- a single Ge adatom on bare WC(0001), ending in W: transition-state theory on rev-vdW-DF2 with r2SCAN+rVV10's prefactor (remark: the same calculation in r2SCAN+rVV10 missed its lab check on barriers) per-path rate constant for hopping in the lowest-barrier direction at 25 °C 1.8e+06 s⁻¹, per-path rate constant for hopping in the lowest-barrier direction at 100 °C 3.1e+07 s⁻¹, per-path rate constant for hopping in the lowest-barrier direction at 250 °C 7.9e+08 s⁻¹, per-path rate constant for hopping in the lowest-barrier direction at 400 °C 4.7e+09 s⁻¹